Simulation summary

With binary-encounter-Bethe (BEB) theory on Hartree-Fock orbitals with an ωB97M-V threshold, we obtain for gaseous Ni(C2H4) (name: (ethylene)nickel) (remark: not checked against measurements; its ionization threshold is unsure; Hartree-Fock's electronic state may differ from DFT's) a total electron-impact ionization cross section at 50 eV of 8.03 Å², a total electron-impact ionization cross section at 70 eV of 8.80 Å², a total electron-impact ionization cross section at 100 eV of 8.99 Å², a total electron-impact ionization cross section at 200 eV of 7.93 Å², a total electron-impact ionization cross section at 500 eV of 5.21 Å² and a total electron-impact ionization cross section at 1000 eV of 3.33 Å².
With binary-encounter-Bethe (BEB) theory on Hartree-Fock orbitals with an ωB97M-V threshold, we obtain for gaseous RuBr(CO)4 (name: bromotetracarbonylruthenium) (remark: not checked against measurements; Hartree-Fock's electronic state may differ from DFT's) a total electron-impact ionization cross section at 50 eV of 16.4 Å², a total electron-impact ionization cross section at 70 eV of 18.0 Å², a total electron-impact ionization cross section at 100 eV of 18.1 Å², a total electron-impact ionization cross section at 200 eV of 15.1 Å², a total electron-impact ionization cross section at 500 eV of 9.30 Å² and a total electron-impact ionization cross section at 1000 eV of 5.75 Å².
Calculations on gaseous SnH2(NMe3) (name: dihydrido(trimethylamine)tin) with binary-encounter-Bethe (BEB) theory on Hartree-Fock orbitals with an ωB97M-V threshold (remark: not checked against measurements) yield a total electron-impact ionization cross section at 50 eV of 15.3 Å², a total electron-impact ionization cross section at 70 eV of 15.6 Å², a total electron-impact ionization cross section at 100 eV of 14.8 Å², a total electron-impact ionization cross section at 200 eV of 11.3 Å², a total electron-impact ionization cross section at 500 eV of 6.47 Å² and a total electron-impact ionization cross section at 1000 eV of 3.88 Å².
With binary-encounter-Bethe (BEB) theory on Hartree-Fock orbitals with an ωB97M-V threshold, we obtain for gaseous Cu(PH3) (name: (phosphine)copper) (remark: not checked against measurements; Hartree-Fock's electronic state may differ from DFT's) a total electron-impact ionization cross section at 50 eV of 7.71 Å², a total electron-impact ionization cross section at 70 eV of 7.92 Å², a total electron-impact ionization cross section at 100 eV of 7.67 Å², a total electron-impact ionization cross section at 200 eV of 6.39 Å², a total electron-impact ionization cross section at 500 eV of 4.13 Å² and a total electron-impact ionization cross section at 1000 eV of 2.65 Å².
Calculations on gaseous AlCl2(PH3) (name: dichloro(phosphine)aluminium) with binary-encounter-Bethe (BEB) theory on Hartree-Fock orbitals with an ωB97M-V threshold (remark: not checked against measurements) yield a total electron-impact ionization cross section at 50 eV of 13.8 Å², a total electron-impact ionization cross section at 70 eV of 14.0 Å², a total electron-impact ionization cross section at 100 eV of 13.1 Å², a total electron-impact ionization cross section at 200 eV of 9.82 Å², a total electron-impact ionization cross section at 500 eV of 5.50 Å² and a total electron-impact ionization cross section at 1000 eV of 3.26 Å².
With binary-encounter-Bethe (BEB) theory on Hartree-Fock orbitals with an ωB97M-V threshold, we obtain for gaseous B(vinyl)2 (name: divinylboron) (remark: not checked against measurements) a total electron-impact ionization cross section at 50 eV of 11.3 Å², a total electron-impact ionization cross section at 70 eV of 11.8 Å², a total electron-impact ionization cross section at 100 eV of 11.3 Å², a total electron-impact ionization cross section at 200 eV of 8.80 Å², a total electron-impact ionization cross section at 500 eV of 5.09 Å² and a total electron-impact ionization cross section at 1000 eV of 3.07 Å².
Calculations on gaseous In(OH2) (name: aquaindium) with binary-encounter-Bethe (BEB) theory on Hartree-Fock orbitals with an ωB97M-V threshold (remark: not checked against measurements) yield a total electron-impact ionization cross section at 50 eV of 8.05 Å², a total electron-impact ionization cross section at 70 eV of 8.00 Å², a total electron-impact ionization cross section at 100 eV of 7.51 Å², a total electron-impact ionization cross section at 200 eV of 5.92 Å², a total electron-impact ionization cross section at 500 eV of 3.58 Å² and a total electron-impact ionization cross section at 1000 eV of 2.22 Å².
With binary-encounter-Bethe (BEB) theory on Hartree-Fock orbitals with an ωB97M-V threshold, we obtain for gaseous Mo(PF3)2 (name: bis(trifluorophosphine)molybdenum) (remark: not checked against measurements; Hartree-Fock's electronic state may differ from DFT's; a ground state's spin is unsure) a total electron-impact ionization cross section at 50 eV of 13.7 Å², a total electron-impact ionization cross section at 70 eV of 15.4 Å², a total electron-impact ionization cross section at 100 eV of 15.9 Å², a total electron-impact ionization cross section at 200 eV of 13.9 Å², a total electron-impact ionization cross section at 500 eV of 8.90 Å² and a total electron-impact ionization cross section at 1000 eV of 5.60 Å².
Calculations on gaseous HfF (name: hafnium monofluoride) with binary-encounter-Bethe (BEB) theory on Hartree-Fock orbitals with an ωB97M-V threshold (remark: not checked against measurements; its ionization threshold is unsure; Hartree-Fock's electronic state may differ from DFT's) yield a total electron-impact ionization cross section at 50 eV of 6.45 Å², a total electron-impact ionization cross section at 70 eV of 6.43 Å², a total electron-impact ionization cross section at 100 eV of 6.06 Å², a total electron-impact ionization cross section at 200 eV of 4.74 Å², a total electron-impact ionization cross section at 500 eV of 2.81 Å² and a total electron-impact ionization cross section at 1000 eV of 1.72 Å².
Calculations on gaseous Rh(dmae)2 (name: bis(2-dimethylaminoethoxo)rhodium) with binary-encounter-Bethe (BEB) theory on Hartree-Fock orbitals with an ωB97M-V threshold (remark: not checked against measurements; Hartree-Fock's electronic state may differ from DFT's) yield a total electron-impact ionization cross section at 50 eV of 30.4 Å², a total electron-impact ionization cross section at 70 eV of 33.0 Å², a total electron-impact ionization cross section at 100 eV of 32.9 Å², a total electron-impact ionization cross section at 200 eV of 27.0 Å², a total electron-impact ionization cross section at 500 eV of 16.2 Å² and a total electron-impact ionization cross section at 1000 eV of 9.94 Å².
With binary-encounter-Bethe (BEB) theory on Hartree-Fock orbitals with an ωB97M-V threshold, we obtain for gaseous CH2Ph (name: benzyl radical) (remark: not checked against measurements) a total electron-impact ionization cross section at 50 eV of 14.0 Å², a total electron-impact ionization cross section at 70 eV of 14.9 Å², a total electron-impact ionization cross section at 100 eV of 14.5 Å², a total electron-impact ionization cross section at 200 eV of 11.5 Å², a total electron-impact ionization cross section at 500 eV of 6.72 Å² and a total electron-impact ionization cross section at 1000 eV of 4.08 Å².
Calculations on gaseous ScF (name: scandium monofluoride) with binary-encounter-Bethe (BEB) theory on Hartree-Fock orbitals with an ωB97M-V threshold (remark: not checked against measurements; its ionization threshold is unsure; Hartree-Fock's electronic state may differ from DFT's; spin-contaminated) yield a total electron-impact ionization cross section at 50 eV of 5.07 Å², a total electron-impact ionization cross section at 70 eV of 5.18 Å², a total electron-impact ionization cross section at 100 eV of 5.02 Å², a total electron-impact ionization cross section at 200 eV of 4.11 Å², a total electron-impact ionization cross section at 500 eV of 2.53 Å² and a total electron-impact ionization cross section at 1000 eV of 1.57 Å².
With binary-encounter-Bethe (BEB) theory on Hartree-Fock orbitals with an ωB97M-V threshold, we obtain for gaseous Mo(CO)2(PMe3) (name: dicarbonyl(trimethylphosphine)molybdenum) (remark: not checked against measurements; Hartree-Fock's electronic state may differ from DFT's) a total electron-impact ionization cross section at 50 eV of 23.7 Å², a total electron-impact ionization cross section at 70 eV of 24.9 Å², a total electron-impact ionization cross section at 100 eV of 24.2 Å², a total electron-impact ionization cross section at 200 eV of 19.3 Å², a total electron-impact ionization cross section at 500 eV of 11.4 Å² and a total electron-impact ionization cross section at 1000 eV of 6.90 Å².
Calculations on gaseous CoCp(CO)2 (name: dicarbonyl(cyclopentadienyl)cobalt) with binary-encounter-Bethe (BEB) theory on Hartree-Fock orbitals with an ωB97M-V threshold (remark: not checked against measurements; its ionization threshold is unsure; Hartree-Fock's electronic state may differ from DFT's) yield a total electron-impact ionization cross section at 50 eV of 15.9 Å², a total electron-impact ionization cross section at 70 eV of 17.6 Å², a total electron-impact ionization cross section at 100 eV of 17.9 Å², a total electron-impact ionization cross section at 200 eV of 15.3 Å², a total electron-impact ionization cross section at 500 eV of 9.65 Å² and a total electron-impact ionization cross section at 1000 eV of 6.04 Å².
Calculations on gaseous MoCpCl(CO)3 (name: tricarbonylchloro(cyclopentadienyl)molybdenum) with binary-encounter-Bethe (BEB) theory on Hartree-Fock orbitals with an ωB97M-V threshold (remark: not checked against measurements; Hartree-Fock's electronic state may differ from DFT's) yield a total electron-impact ionization cross section at 50 eV of 23.4 Å², a total electron-impact ionization cross section at 70 eV of 25.3 Å², a total electron-impact ionization cross section at 100 eV of 25.2 Å², a total electron-impact ionization cross section at 200 eV of 20.6 Å², a total electron-impact ionization cross section at 500 eV of 12.4 Å² and a total electron-impact ionization cross section at 1000 eV of 7.58 Å².
Calculations on gaseous Ta(NtBu)(NMe2)3 (name: (tert-butylimido)tris(dimethylamido)tantalum) with binary-encounter-Bethe (BEB) theory on Hartree-Fock orbitals with an ωB97M-V threshold (remark: not checked against measurements; Hartree-Fock's electronic state may differ from DFT's) yield a total electron-impact ionization cross section at 50 eV of 37.5 Å², a total electron-impact ionization cross section at 70 eV of 40.1 Å², a total electron-impact ionization cross section at 100 eV of 39.2 Å², a total electron-impact ionization cross section at 200 eV of 31.3 Å², a total electron-impact ionization cross section at 500 eV of 18.4 Å² and a total electron-impact ionization cross section at 1000 eV of 11.2 Å².
With binary-encounter-Bethe (BEB) theory on Hartree-Fock orbitals with an ωB97M-V threshold, we obtain for gaseous Co(CO)2(NO)(NH3) (name: amminedicarbonyl(nitrosyl)cobalt) (remark: not checked against measurements; its ionization threshold is unsure; Hartree-Fock's electronic state may differ from DFT's; spin-contaminated) a total electron-impact ionization cross section at 50 eV of 11.0 Å², a total electron-impact ionization cross section at 70 eV of 12.6 Å², a total electron-impact ionization cross section at 100 eV of 13.2 Å², a total electron-impact ionization cross section at 200 eV of 11.8 Å², a total electron-impact ionization cross section at 500 eV of 7.69 Å² and a total electron-impact ionization cross section at 1000 eV of 4.88 Å².
With binary-encounter-Bethe (BEB) theory on Hartree-Fock orbitals with an ωB97M-V threshold, we obtain for gaseous SnEt2Cl (name: chlorodiethyltin) (remark: not checked against measurements) a total electron-impact ionization cross section at 50 eV of 17.6 Å², a total electron-impact ionization cross section at 70 eV of 18.3 Å², a total electron-impact ionization cross section at 100 eV of 17.5 Å², a total electron-impact ionization cross section at 200 eV of 13.4 Å², a total electron-impact ionization cross section at 500 eV of 7.68 Å² and a total electron-impact ionization cross section at 1000 eV of 4.60 Å².
With binary-encounter-Bethe (BEB) theory on Hartree-Fock orbitals with an ωB97M-V threshold, we obtain for gaseous GaH(NH3) (name: amminehydridogallium) (remark: not checked against measurements) a total electron-impact ionization cross section at 50 eV of 7.33 Å², a total electron-impact ionization cross section at 70 eV of 7.44 Å², a total electron-impact ionization cross section at 100 eV of 7.05 Å², a total electron-impact ionization cross section at 200 eV of 5.54 Å², a total electron-impact ionization cross section at 500 eV of 3.37 Å² and a total electron-impact ionization cross section at 1000 eV of 2.12 Å².
Calculations on gaseous InMe(tBu) (name: (tert-butyl)(methyl)indium) with binary-encounter-Bethe (BEB) theory on Hartree-Fock orbitals with an ωB97M-V threshold (remark: not checked against measurements) yield a total electron-impact ionization cross section at 50 eV of 17.5 Å², a total electron-impact ionization cross section at 70 eV of 18.4 Å², a total electron-impact ionization cross section at 100 eV of 17.8 Å², a total electron-impact ionization cross section at 200 eV of 14.1 Å², a total electron-impact ionization cross section at 500 eV of 8.37 Å² and a total electron-impact ionization cross section at 1000 eV of 5.11 Å².
Calculations on gaseous Rh(NMe2) (name: (dimethylamido)rhodium) with binary-encounter-Bethe (BEB) theory on Hartree-Fock orbitals with an ωB97M-V threshold (remark: not checked against measurements; Hartree-Fock's electronic state may differ from DFT's) yield a total electron-impact ionization cross section at 50 eV of 14.0 Å², a total electron-impact ionization cross section at 70 eV of 14.7 Å², a total electron-impact ionization cross section at 100 eV of 14.3 Å², a total electron-impact ionization cross section at 200 eV of 11.5 Å², a total electron-impact ionization cross section at 500 eV of 6.86 Å² and a total electron-impact ionization cross section at 1000 eV of 4.19 Å².
With binary-encounter-Bethe (BEB) theory on Hartree-Fock orbitals with an ωB97M-V threshold, we obtain for gaseous GaMe2(NH3) (name: amminedimethylgallium) (remark: not checked against measurements) a total electron-impact ionization cross section at 50 eV of 12.5 Å², a total electron-impact ionization cross section at 70 eV of 13.0 Å², a total electron-impact ionization cross section at 100 eV of 12.5 Å², a total electron-impact ionization cross section at 200 eV of 9.90 Å², a total electron-impact ionization cross section at 500 eV of 5.93 Å² and a total electron-impact ionization cross section at 1000 eV of 3.67 Å².
With binary-encounter-Bethe (BEB) theory on Hartree-Fock orbitals with an ωB97M-V threshold, we obtain for gaseous MnH(CO)3 (name: tricarbonylhydridomanganese) (remark: not checked against measurements; Hartree-Fock's electronic state may differ from DFT's; a ground state's spin is unsure) a total electron-impact ionization cross section at 50 eV of 9.57 Å², a total electron-impact ionization cross section at 70 eV of 10.8 Å², a total electron-impact ionization cross section at 100 eV of 11.1 Å², a total electron-impact ionization cross section at 200 eV of 9.75 Å², a total electron-impact ionization cross section at 500 eV of 6.24 Å² and a total electron-impact ionization cross section at 1000 eV of 3.93 Å².
Calculations on gaseous Zr(OEt)3 (name: triethoxozirconium) with binary-encounter-Bethe (BEB) theory on Hartree-Fock orbitals with an ωB97M-V threshold (remark: not checked against measurements; Hartree-Fock's electronic state may differ from DFT's) yield a total electron-impact ionization cross section at 50 eV of 23.0 Å², a total electron-impact ionization cross section at 70 eV of 24.8 Å², a total electron-impact ionization cross section at 100 eV of 24.6 Å², a total electron-impact ionization cross section at 200 eV of 20.0 Å², a total electron-impact ionization cross section at 500 eV of 12.0 Å² and a total electron-impact ionization cross section at 1000 eV of 7.32 Å².
Calculations on gaseous TiF(NH3) (name: amminefluorotitanium) with binary-encounter-Bethe (BEB) theory on Hartree-Fock orbitals with an ωB97M-V threshold (remark: not checked against measurements; Hartree-Fock's electronic state may differ from DFT's; a ground state's spin is unsure) yield a total electron-impact ionization cross section at 50 eV of 7.70 Å², a total electron-impact ionization cross section at 70 eV of 8.14 Å², a total electron-impact ionization cross section at 100 eV of 8.05 Å², a total electron-impact ionization cross section at 200 eV of 6.69 Å², a total electron-impact ionization cross section at 500 eV of 4.13 Å² and a total electron-impact ionization cross section at 1000 eV of 2.56 Å².
Calculations on gaseous Ru(C6H6) (name: (benzene)ruthenium) with binary-encounter-Bethe (BEB) theory on Hartree-Fock orbitals with an ωB97M-V threshold (remark: not checked against measurements; Hartree-Fock's electronic state may differ from DFT's) yield a total electron-impact ionization cross section at 50 eV of 19.6 Å², a total electron-impact ionization cross section at 70 eV of 20.5 Å², a total electron-impact ionization cross section at 100 eV of 19.8 Å², a total electron-impact ionization cross section at 200 eV of 15.7 Å², a total electron-impact ionization cross section at 500 eV of 9.21 Å² and a total electron-impact ionization cross section at 1000 eV of 5.59 Å².
Calculations on gaseous CuCp(NCMe) (name: (acetonitrile)(cyclopentadienyl)copper) with binary-encounter-Bethe (BEB) theory on Hartree-Fock orbitals with an ωB97M-V threshold (remark: not checked against measurements; Hartree-Fock's electronic state may differ from DFT's) yield a total electron-impact ionization cross section at 50 eV of 18.8 Å², a total electron-impact ionization cross section at 70 eV of 20.3 Å², a total electron-impact ionization cross section at 100 eV of 20.2 Å², a total electron-impact ionization cross section at 200 eV of 16.9 Å², a total electron-impact ionization cross section at 500 eV of 10.5 Å² and a total electron-impact ionization cross section at 1000 eV of 6.57 Å².
Calculations on gaseous TiCl(NMe2) (name: chloro(dimethylamido)titanium) with binary-encounter-Bethe (BEB) theory on Hartree-Fock orbitals with an ωB97M-V threshold (remark: not checked against measurements; Hartree-Fock's electronic state may differ from DFT's) yield a total electron-impact ionization cross section at 50 eV of 13.8 Å², a total electron-impact ionization cross section at 70 eV of 14.6 Å², a total electron-impact ionization cross section at 100 eV of 14.2 Å², a total electron-impact ionization cross section at 200 eV of 11.3 Å², a total electron-impact ionization cross section at 500 eV of 6.70 Å² and a total electron-impact ionization cross section at 1000 eV of 4.07 Å².
Calculations on gaseous In(AsH3) (name: (arsine)indium) with binary-encounter-Bethe (BEB) theory on Hartree-Fock orbitals with an ωB97M-V threshold (remark: not checked against measurements) yield a total electron-impact ionization cross section at 50 eV of 10.9 Å², a total electron-impact ionization cross section at 70 eV of 10.6 Å², a total electron-impact ionization cross section at 100 eV of 9.73 Å², a total electron-impact ionization cross section at 200 eV of 7.29 Å², a total electron-impact ionization cross section at 500 eV of 4.20 Å² and a total electron-impact ionization cross section at 1000 eV of 2.55 Å².
Calculations on gaseous Rh(CO) (name: carbonylrhodium) with binary-encounter-Bethe (BEB) theory on Hartree-Fock orbitals with an ωB97M-V threshold (remark: not checked against measurements; Hartree-Fock's electronic state may differ from DFT's) yield a total electron-impact ionization cross section at 50 eV of 8.04 Å², a total electron-impact ionization cross section at 70 eV of 8.60 Å², a total electron-impact ionization cross section at 100 eV of 8.59 Å², a total electron-impact ionization cross section at 200 eV of 7.20 Å², a total electron-impact ionization cross section at 500 eV of 4.44 Å² and a total electron-impact ionization cross section at 1000 eV of 2.75 Å².
Calculations on gaseous Ti(OMe)3 (name: trimethoxotitanium) with binary-encounter-Bethe (BEB) theory on Hartree-Fock orbitals with an ωB97M-V threshold (remark: not checked against measurements; Hartree-Fock's electronic state may differ from DFT's) yield a total electron-impact ionization cross section at 50 eV of 14.6 Å², a total electron-impact ionization cross section at 70 eV of 16.1 Å², a total electron-impact ionization cross section at 100 eV of 16.2 Å², a total electron-impact ionization cross section at 200 eV of 13.5 Å², a total electron-impact ionization cross section at 500 eV of 8.28 Å² and a total electron-impact ionization cross section at 1000 eV of 5.11 Å².
With binary-encounter-Bethe (BEB) theory on Hartree-Fock orbitals with an ωB97M-V threshold, we obtain for gaseous Si(OtBu)3 (name: tris(tert-butoxo)silicon) (remark: not checked against measurements) a total electron-impact ionization cross section at 50 eV of 34.6 Å², a total electron-impact ionization cross section at 70 eV of 37.5 Å², a total electron-impact ionization cross section at 100 eV of 37.1 Å², a total electron-impact ionization cross section at 200 eV of 30.0 Å², a total electron-impact ionization cross section at 500 eV of 17.8 Å² and a total electron-impact ionization cross section at 1000 eV of 10.8 Å².